DFT results

CoNiCu6 (space group P3m1), (11-20) surface, 6.2 Å film by r2SCAN meta-GGA → net moment 0.31 μB per atom
BaPt3 (space group C2/m), neutral Pt vacancy (site 3 of 3), 36-atom cell, Pt-rich by HSE06 hybrid DFT (remark: doubtful: it includes the strain energy of another functional's geometry) → defect formation energy 1.78 eV